When CsGaBr6 [P1] is calculated with r2SCAN meta-GGA, the bulk modulus K is 5 GPa.

When PbZn3SSe3 [#25] (+1.5% strain applied along the [010] axis) is calculated with HSE06 hybrid DFT, the theoretical minimum direct band gap is 2.262 eV.

When chalcopyrite-type zinc silicon phosphide (-1.6% isotropic strain within the (001) plane) is calculated with PET-OMat-S+D3(BJ) (machine-learned potential), the E_strain is 4.438 meV atom⁻¹ and the average of the two in-plane principal stresses (tension taken as positive) is -2.441 GPa.

We ran SevenNet-l3i5+D3(BJ) (machine-learned potential) on In4GaScN6 [#143] and found that its ΔHf is -0.39 eV atom⁻¹.

When a sheet of Pb2SSe (+1.6% biaxial strain in its plane) is calculated with DFT (PBEsol), the conduction-band effective mass is 0.15 mₑ.

We ran r2SCAN meta-GGA on FeAlSi2 [#63] (+4.5% strain applied along the [001] axis) and found that its mean density of states in a window of roughly ±0.2 eV centred on EF is 0.346 states/eV per atom, its E_strain is 19.08 meV atom⁻¹ and its uniaxial stress (tension positive) is 10.60 GPa.

We ran GFN1-xTB (tight binding) on SiGe5 [#11] and found that its Hill shear modulus is 35.27 GPa, its VRH-averaged elastic modulus E is 90.69 GPa, its Poisson's ratio νH in the Hill approximation is 0.286, its calculated Vickers hardness (empirical relation) is 5.326 GPa, its polycrystalline longitudinal elastic wave velocity vl is 5.098 km s⁻¹ and its isotropic aggregate VS is 2.793 km s⁻¹.

When Ca5Mg [C2/m] is calculated with r2SCAN+SOC, the mean density of states in a window of roughly ±0.2 eV centred on EF is 0.999 states/eV per atom.

We ran MACE-MPA-0 (machine-learned potential) on LiBaCoH6 [#216] and found that its ΔHf is -0.39 eV atom⁻¹.

We ran MACE-MPA-0 (machine-learned potential) on MoIrCo5Al [Amm2] and found that its mean atomic volume is 12.1 A^3/atom.

We ran MACE-MPA-0 (machine-learned potential) on Cd2Be3S5 [#119] and found that its bulk modulus K is 69 GPa.

We ran WC on RuAg2Cu3 [#156] (remark: doubtful) and found that its spin polarization ratio near the Fermi energy is 0.63 %.

When HfFe4Co [#216] is calculated with RPA@PBEsol (remark: doubtful: it includes the strain energy of another functional's geometry), the ΔHf is -0.10 eV atom⁻¹.

We ran rev-vdW-DF2 on HfZr2S3Te3 [Cm] (-1.2% biaxial strain in the (001) plane) and found that its mean atomic volume is 25.9 A^3/atom.

We ran r2SCAN meta-GGA on RuZr5N5 [#12] (-1.5% strain applied along the [100] axis) and found that its mean density of states in a window of roughly ±0.4 eV centred on EF is 0.510 states/eV per atom and its uniaxial stress (tension positive) is -3.028 GPa.

We ran DFT (PBEsol) on ferrous sulfide (FeS) [#194] and found that its mean density of states in a window of roughly ±0.2 eV centred on EF is 1.051 states/eV per atom.